Relaxed structures from a DFT study of Al(iPr-amd)(C2H5) adsorbed on Al/Cu-terminated θ-CuAl2(101)

They can include metastable forms and reference structures, such as a clean host or a free molecule. Learned potentials proposed many of the starting structures, and made any amorphous part.

A slab (Al65C10Cu32H22N2), relaxed in rev-vdW-DF2 with the first 40 atoms held:
131
Lattice="14.366 0 0 -5.9777 13.0633 0 0 0 25" pbc="T T F"
Al 4.841 0.175 6
Al 9.481 1.808 6
Al -0.245 3.441 6
Al 4.395 5.074 6
Al 9.035 6.707 6
Al -0.691 8.339 6
Al 3.949 9.972 6
Al 8.589 11.605 6
Cu 0.677 1.055 6.348
Cu 5.317 2.688 6.348
Cu 9.958 4.321 6.348
Cu 0.232 5.954 6.348
Cu 4.872 7.587 6.348
Cu 9.512 9.22 6.348
Cu -0.214 10.852 6.348
Cu 4.426 12.485 6.348
Al 12.49 0.901 6.696
Al 2.764 2.534 6.696
Al 7.404 4.167 6.696
Al -2.322 5.8 6.696
Al 2.318 7.433 6.696
Al 6.958 9.066 6.696
Al -2.768 10.699 6.696
Al 1.872 12.332 6.696
Al 7.045 1.556 7.896
Al 11.685 3.189 7.896
Al 1.959 4.822 7.896
Al 6.599 6.455 7.896
Al -3.127 8.088 7.896
Al 1.513 9.721 7.896
Al 6.153 11.353 7.896
Al -3.573 12.986 7.896
Cu 4.492 1.402 8.244
Cu 9.132 3.035 8.244
Cu -0.594 4.668 8.244
Cu 4.046 6.301 8.244
Cu 8.686 7.934 8.244
Cu -1.04 9.567 8.244
Cu 3.6 11.2 8.244
Cu 8.24 12.833 8.244
Al 10.032 0.634 8.592
Al 0.313 2.286 8.57
Al 4.95 3.906 8.59
Al 9.588 5.545 8.587
Al -0.133 7.181 8.582
Al 4.489 8.806 8.583
Al 9.143 10.439 8.591
Al -0.579 12.074 8.579
Al 12.466 0.883 9.745
Al 6.933 8.999 9.736
Al 2.747 2.486 9.751
Al 7.383 4.115 9.767
Al -2.332 5.766 9.751
Al 2.298 7.381 9.768
Al -2.781 10.643 9.763
Al 1.847 12.279 9.764
Cu 3.643 0.09 10.137
Cu 8.262 1.732 10.141
Cu -1.455 3.376 10.136
Cu 3.187 4.991 10.141
Cu 7.827 6.621 10.146
Cu -1.893 8.255 10.156
Cu 2.742 9.898 10.156
Cu 7.389 11.547 10.181
Al 5.721 1.524 10.507
Al 10.351 3.178 10.474
Al 0.633 4.798 10.509
Al 5.277 6.405 10.505
Al 9.928 8.032 10.502
Al 0.186 9.681 10.498
Al 4.834 11.317 10.516
Al -4.869 12.939 10.502
Al 9.979 0.602 11.571
Al 0.252 2.196 11.573
Al 4.436 8.728 11.611
Al 9.094 10.357 11.618
Al -0.657 12.017 11.643
Al 4.869 3.84 11.654
Al 9.501 5.487 11.655
Al -0.205 7.109 11.659
Cu 7.446 0.345 12.037
Cu 12.075 2.021 12.008
Cu 2.342 3.61 12.025
Cu 6.978 5.234 12.04
Cu -2.734 6.862 12.045
Cu 1.901 8.507 12.04
Cu 6.562 10.104 11.969
Cu -3.171 11.771 12.035
Al 2.812 1.228 12.315
Al 11.989 4.464 12.338
Al 2.331 6.117 12.339
Al 1.791 10.998 12.343
Al 7.393 2.84 12.356
Al 6.946 7.729 12.351
Al -2.771 9.371 12.351
Al 6.545 12.677 12.372
H 4.469 11.27 13.717
H 0.226 3.904 14.146
H -4.71 12.548 14.3
Al 11.903 1.688 14.363
N 6.597 12.786 14.463
H 9.787 4.048 14.714
C 4.579 11.4 14.805
H 6.606 10.7 14.891
C 13.778 0.227 14.994
H 3.963 12.258 15.117
N -0.661 1.522 15.153
C 0.213 3.803 15.242
C 6.035 11.598 15.2
C -5.362 12.438 15.194
H 9.563 1.605 15.348
H 1.39 2 15.251
H 4.182 10.493 15.284
H 8.741 11.375 15.267
C 10.467 2.176 15.633
H -0.751 4.18 15.621
H 1.013 4.443 15.641
C 0.432 2.358 15.672
C 10.126 3.672 15.693
H 10.995 4.285 15.985
H -4.769 12.736 16.068
H 9.32 3.886 16.414
H 10.753 1.811 16.636
C 6.14 11.78 16.715
H 5.585 12.674 17.036
H 7.178 11.872 17.066
C 0.46 2.247 17.201
H 5.697 10.907 17.217
H 0.601 1.211 17.54
H -0.486 2.619 17.622
H 1.282 2.854 17.605

A slab (Al65C10Cu32H22N2), relaxed in rev-vdW-DF2 with the first 40 atoms held:
131
Lattice="14.366 0 0 -5.9777 13.0633 0 0 0 25" pbc="T T F"
Al 4.841 0.175 6
Al 9.481 1.808 6
Al -0.245 3.441 6
Al 4.395 5.074 6
Al 9.035 6.707 6
Al -0.691 8.339 6
Al 3.949 9.972 6
Al 8.589 11.605 6
Cu 0.677 1.055 6.348
Cu 5.317 2.688 6.348
Cu 9.958 4.321 6.348
Cu 0.232 5.954 6.348
Cu 4.872 7.587 6.348
Cu 9.512 9.22 6.348
Cu -0.214 10.852 6.348
Cu 4.426 12.485 6.348
Al 12.49 0.901 6.696
Al 2.764 2.534 6.696
Al 7.404 4.167 6.696
Al -2.322 5.8 6.696
Al 2.318 7.433 6.696
Al 6.958 9.066 6.696
Al -2.768 10.699 6.696
Al 1.872 12.332 6.696
Al 7.045 1.556 7.896
Al 11.685 3.189 7.896
Al 1.959 4.822 7.896
Al 6.599 6.455 7.896
Al -3.127 8.088 7.896
Al 1.513 9.721 7.896
Al 6.153 11.353 7.896
Al -3.573 12.986 7.896
Cu 4.492 1.402 8.244
Cu 9.132 3.035 8.244
Cu -0.594 4.668 8.244
Cu 4.046 6.301 8.244
Cu 8.686 7.934 8.244
Cu -1.04 9.567 8.244
Cu 3.6 11.2 8.244
Cu 8.24 12.833 8.244
Al 10.021 0.642 8.583
Al 0.307 2.275 8.59
Al 4.952 3.909 8.578
Al 9.59 5.533 8.596
Al -0.136 7.184 8.571
Al 4.502 8.805 8.586
Al 9.144 10.445 8.588
Al -0.58 12.079 8.583
Al 12.465 0.834 9.735
Al 2.3 7.384 9.746
Al 2.75 2.478 9.76
Al 7.378 4.115 9.761
Al -2.344 5.784 9.755
Al 6.936 9.018 9.758
Al -2.778 10.661 9.755
Al 1.851 12.281 9.766
Cu 3.194 4.987 10.135
Cu 7.819 6.632 10.142
Cu -1.903 8.272 10.141
Cu 2.74 9.891 10.139
Cu 7.383 11.519 10.146
Cu 3.639 0.089 10.156
Cu 8.273 1.733 10.156
Cu -1.447 3.383 10.182
Al 5.716 1.516 10.498
Al 10.363 3.156 10.519
Al 0.659 4.776 10.502
Al 5.27 6.419 10.498
Al 9.912 8.075 10.486
Al 0.185 9.695 10.51
Al 4.83 11.307 10.505
Al -4.882 12.924 10.501
Al 9.965 0.566 11.618
Al 0.259 2.187 11.606
Al 4.872 3.852 11.64
Al 9.537 5.506 11.575
Al -0.196 7.096 11.579
Al 4.418 8.739 11.648
Al 9.057 10.381 11.661
Al -0.65 12.007 11.659
Cu 7.431 0.343 12.039
Cu 12.089 1.938 11.968
Cu 2.358 3.605 12.031
Cu 6.996 5.242 12.029
Cu -2.728 6.919 12.036
Cu 1.897 8.507 12.017
Cu 6.53 10.134 12.036
Cu -3.179 11.761 12.048
Al 2.759 1.207 12.348
Al 7.319 2.833 12.34
Al 2.368 6.126 12.308
Al 6.921 7.738 12.331
Al 1.887 11.018 12.335
Al 6.5 12.628 12.349
Al 12.079 4.51 12.373
Al -2.806 9.367 12.352
H 9.932 3.253 13.732
H 0.03 8.663 14.196
H 0.879 4.174 14.285
Al -2.722 6.603 14.407
N 12.185 4.59 14.462
H 8.886 8.211 14.624
H 12.042 2.497 14.832
C 10.077 3.359 14.819
C -0.938 5.003 14.978
N -0.919 6.3 15.141
H 8.474 6.57 15.139
H -0.124 3.024 15.194
C 11.553 3.428 15.182
C 0.205 4.069 15.164
H 9.544 4.264 15.153
H 1.154 6.675 15.219
H 9.612 2.485 15.298
C 0.056 8.53 15.289
C 8.974 7.497 15.461
C 0.22 7.064 15.668
H -0.872 8.94 15.718
H 0.902 9.119 15.67
C 10.441 7.261 15.833
H 0.802 4.299 16.056
H -3.472 8.213 16.174
H 8.386 7.911 16.298
C 11.708 3.549 16.699
H 10.516 6.577 16.699
H -1.609 3.553 17.026
H 11.228 4.469 17.066
H 11.214 2.694 17.182
C 0.27 6.907 17.193
H 0.381 5.859 17.503
H -0.655 7.3 17.641
H 1.12 7.475 17.597

A slab (Al65C10Cu32H22N2), relaxed in rev-vdW-DF2 with the first 40 atoms held:
131
Lattice="14.366 0 0 -5.9777 13.0633 0 0 0 25" pbc="T T F"
Al 4.841 0.175 6
Al 9.481 1.808 6
Al -0.245 3.441 6
Al 4.395 5.074 6
Al 9.035 6.707 6
Al -0.691 8.339 6
Al 3.949 9.972 6
Al 8.589 11.605 6
Cu 0.677 1.055 6.348
Cu 5.317 2.688 6.348
Cu 9.958 4.321 6.348
Cu 0.232 5.954 6.348
Cu 4.872 7.587 6.348
Cu 9.512 9.22 6.348
Cu -0.214 10.852 6.348
Cu 4.426 12.485 6.348
Al 12.49 0.901 6.696
Al 2.764 2.534 6.696
Al 7.404 4.167 6.696
Al -2.322 5.8 6.696
Al 2.318 7.433 6.696
Al 6.958 9.066 6.696
Al -2.768 10.699 6.696
Al 1.872 12.332 6.696
Al 7.045 1.556 7.896
Al 11.685 3.189 7.896
Al 1.959 4.822 7.896
Al 6.599 6.455 7.896
Al -3.127 8.088 7.896
Al 1.513 9.721 7.896
Al 6.153 11.353 7.896
Al -3.573 12.986 7.896
Cu 4.492 1.402 8.244
Cu 9.132 3.035 8.244
Cu -0.594 4.668 8.244
Cu 4.046 6.301 8.244
Cu 8.686 7.934 8.244
Cu -1.04 9.567 8.244
Cu 3.6 11.2 8.244
Cu 8.24 12.833 8.244
Al 10.044 0.643 8.58
Al 0.32 2.267 8.601
Al 4.961 3.918 8.569
Al 9.587 5.54 8.588
Al -0.139 7.178 8.585
Al 4.511 8.813 8.582
Al 9.13 10.438 8.584
Al -0.593 12.077 8.584
Al 2.307 7.394 9.745
Al -2.794 10.639 9.742
Al 1.857 12.273 9.748
Al 12.467 0.848 9.768
Al 2.754 2.516 9.76
Al 7.386 4.119 9.759
Al -2.343 5.749 9.762
Al 6.938 9.013 9.773
Cu 8.286 1.724 10.135
Cu -1.46 3.365 10.142
Cu 3.196 5.004 10.129
Cu 7.824 6.626 10.146
Cu -1.901 8.253 10.144
Cu 3.633 0.131 10.204
Cu 2.751 9.886 10.152
Cu 7.378 11.524 10.153
Al 5.746 1.526 10.499
Al 10.358 3.152 10.498
Al 0.642 4.8 10.487
Al 5.272 6.425 10.514
Al 9.913 8.049 10.505
Al 0.213 9.64 10.489
Al 4.826 11.313 10.502
Al -4.903 12.934 10.51
Al 9.969 0.589 11.641
Al 0.251 2.241 11.571
Al 4.895 3.846 11.621
Al 9.5 5.476 11.648
Al -0.217 7.11 11.647
Al 9.066 10.367 11.637
Al -0.627 11.964 11.556
Al 4.434 8.741 11.655
Cu 7.455 0.33 12.008
Cu 12.087 1.979 12.044
Cu 2.388 3.653 12.023
Cu 6.982 5.245 12.04
Cu -2.748 6.871 12.034
Cu 1.908 8.491 12.039
Cu 6.537 10.137 12.046
Cu -3.181 11.744 11.984
Al 7.444 2.856 12.327
Al 11.978 4.467 12.329
Al 2.297 6.103 12.328
Al -2.777 9.367 12.349
Al 1.859 10.996 12.342
Al 6.453 12.631 12.335
Al 2.667 1.22 12.41
Al 6.952 7.745 12.354
H 5.125 0.672 13.667
H -0.045 5.014 14.287
Al 2.779 3.428 14.376
N 2.704 1.37 14.506
H 4.534 6.109 14.502
H -5.189 12.568 14.537
C 5.036 0.667 14.766
H -1.002 2.794 14.946
H -2.662 12.445 14.946
C 1.399 1.492 15.015
H 13.825 0.576 15.078
H 5.4 1.641 15.13
H -0.268 12.946 15.14
C 0.514 0.311 15.236
C 3.608 0.414 15.225
N 1.089 2.756 15.157
C -0.242 4.772 15.343
C 4.13 5.847 15.496
C -0.222 3.266 15.575
H 4.991 3.861 15.555
H -1.222 5.194 15.606
H 3.162 6.365 15.595
C 3.994 4.327 15.658
H 0.525 5.268 15.96
H 4.814 6.286 16.241
H -5.362 12.977 16.258
C 3.524 0.585 16.742
H 3.65 4.081 16.681
H 3.794 1.612 17.029
C -0.483 2.938 17.048
H 2.528 0.363 17.149
H -0.502 1.857 17.237
H -1.74 12.964 17.224
H -1.454 3.352 17.352
H 0.298 3.387 17.68
